Computed values

formula & space group & case & functional & calculated smallest direct gap [eV] \\
\hline
InSc2N3 & Immm & -2.4% uniaxial strain along [100] & LDA & 1.551 \\
Sc5SbSe2Te7 & P3m1 & - & HSEsol & 0.603 \\